First-principles data

crystal; space group; theory; effective mass of electrons [m_0]
Sn3SiC4; P-43m, No. 215; PBE; 2.32